1. amorphous HfO2 with a surface OH density of 6.7 nm⁻², Cl atom (in C3H7Cl2Si; bonded to Si; one of 2 alike) of reacted Si(nPr)Cl3 (split into C3H7Cl2Si (on O) and Cl (on Hf)), 0.84 nm⁻² coverage: r2SCAN+rVV10 (remark: one small patch, and a learned potential made the glass; other products may be lower) bond length Cl-Si 2.10 Å, height above the adsorbate-free surface's top heavy atom 1.9 Å
2. diamond cubic Si (Fd-3m), As on Si's site next to interstitial Cl, charge 0, Cs symmetry: HSE06 at r2SCAN's lattice bond length Cl-Si (at the defect, 64-site cell, one k-point) 2.060 Å
3. a-Al2O3 (7.2 F/nm²), Cl atom (bonded to Si, and to Al of the surface) of intact adsorbed SiH2Cl2, 0.90 nm⁻² coverage: r2SCAN+rVV10 (remark: one small patch, and a learned potential made the glass; the surface is metastable, as it has a lower form) bond length Cl-Si 2.13 Å, bond length Cl-Al (to the surface) 2.52 Å, height above the adsorbate-free surface's top heavy atom 0.6 Å
4. clean (110) surface of molybdenum, Cl atom (bonded to Si) of intact adsorbed SiH2Cl2, 0.89 nm⁻² coverage: r2SCAN+rVV10 (remark: at best metastable, as a reacted form is lower) bond length Cl-Si 2.06 Å, height above the adsorbate-free surface's top heavy atom 3.8 Å
5. clean (111) surface of iridium, Cl atom (in C2H6ClSi; bonded to Si, and to Ir of the surface) of reacted SiMe2Cl2 (split into C2H6ClSi (on Ir) and Cl (on Ir)), 0.98 nm⁻² coverage: r2SCAN+rVV10 (remark: other products may be lower) bond length Cl-Si 2.23 Å, bond length Cl-Ir (to the surface) 2.49 Å, height above the adsorbate-free surface's top heavy atom 2.5 Å
6. bare Ru(0001), Cl atom (in Cl2Si; bonded to Si, and to Ru of the surface) of reacted SiHCl3 (split into Cl2Si (on Ru), H (on Ru) and Cl (on Ru)), coverage 0.99 per nm²: r2SCAN+rVV10 (remark: other products may be lower) bond length Cl-Si 2.21 Å, bond length Cl-Ru (to the surface) 2.52 Å, height above the adsorbate-free surface's top heavy atom 2.5 Å
7. (101)-oriented α-cristobalite SiO2 with a single-silanol surface concentration of 4.9 × 10¹⁴ cm⁻², Cl atom (in Cl4Si2; bonded to Si; one of 4 alike) of the adsorbed product of the step O-Si(SiCl3)Cl2* + H → O-Si(SiCl3)Cl* + HCl (earlier: Si2Cl6 binds at O-H and loses Cl as HCl; SiCl3 = trichlorosilyl), 0.61 nm⁻² coverage: r2SCAN+rVV10 (remark: the product may have lower forms) bond length Cl-Si 2.04 Å, height above the adsorbate-free surface's top heavy atom 4.1 Å